First-principles data

[RPBE] CsRbSnBr2I4 (space group No. 8) (remark: doubtful: it includes the strain energy of another functional's geometry): enthalpy of mixing ΔH_mix from the Imm2 end members Cs2SnBr2I4 and Rb2SnBr2I4 = -2.674 meV per atom